DFT results

Compound  Space group  Method  Remark  Density [g/cm³]
USrBa$_{2}$O$_{6}$  R-3, No. 148  r²SCAN  -  6.63
RbK2Gd(PO4)2  P-3m1  r²SCAN  -  3.89
Bi$_{4}$Au$_{3}$PdBa$_{2}$  P-4m2, No. 115  r²SCAN+rVV10  -  10.7
BiSnGa  I4mm, No. 107  r²SCAN+rVV10  -  8.68
PtPdLaSb$_{2}$  P4/nmm, No. 129  r²SCAN  -  9.87
Sn$_{2}$CoMg$_{8}$  C2/m, No. 12  r²SCAN  -  3.47
Ag3AsS4  I-42m  r²SCAN  -  4.81
Pt$_{3}$CoNb$_{4}$  Pmm2, No. 25  r²SCAN  -  13.3
Sn$_{2}$ZnAuBa  I-4m2, No. 119  r²SCAN  -  8.05
Pt$_{6}$CoCr  P4/mmm, No. 123  r²SCAN  -  18.2
NbRhFeO$_{6}$  P4$_{2}$nm, No. 102  r²SCAN+U  -  5.86
GaAu$_{5}$Sr  I-4m2, No. 119  r²SCAN  -  13.7
Hf2Rh3Zn  P-3m1  r²SCAN  elastically unstable  12.7
AlGaLa$_{2}$O$_{6}$  C2/m, No. 12  r²SCAN  -  6.89
GaMn$_{2}$BiS$_{6}$  P2$_{1}$/m, No. 11  r²SCAN  -  4.48
SnGaAu$_{4}$  C2/m, No. 12  r²SCAN  -  14.3
NpNa$_{2}$RbO$_{5}$  Immm, No. 71  r²SCAN  elastically unstable  5.21
Ag$_{2}$SeS  Cm, No. 8  r²SCAN  elastically unstable  6.55
MgGa6  P4/nbm  r²SCAN  -  5.61
Bi$_{2}$RuSc$_{3}$Y$_{3}$  P-62m, No. 189  r²SCAN+rVV10  -  6.70
Sn$_{4}$Pt$_{3}$MnSr$_{2}$  P-4m2, No. 115  r²SCAN  -  9.16
C$_{7}$H$_{13}$BF$_{3}$N  P2$_{1}$/m, No. 11  r²SCAN+rVV10  -  1.56
AlCo$_{4}$Zr  F-43m, No. 216  r²SCAN  elastically unstable  7.52
CeB$_{2}$C$_{2}$  P4/mbm, No. 127  r²SCAN  -  5.56
Au1 Cr1 O8 S2  C2/m  r²SCAN+U  -  4.31
YGeS$_{3}$  P2$_{1}$/c, No. 14  r²SCAN  -  3.83
CrCa$_{2}$F$_{6}$  P4$_{2}$/mnm, No. 136  r²SCAN+U  -  3.10
Sn$_{2}$CuTi$_{6}$  P-62m, No. 189  r²SCAN  -  6.08
Rh$_{4}$Zr$_{3}$Mg  R-3m, No. 166  r²SCAN  elastically unstable  8.60
Sc2Rh3Sn  P-3m1  r²SCAN  -  8.70
FeCaN$_{3}$  Cmcm, No. 63  r²SCAN  -  3.60
MoP$_{2}$O$_{7}$  Pa-3, No. 205  r²SCAN+U  -  3.16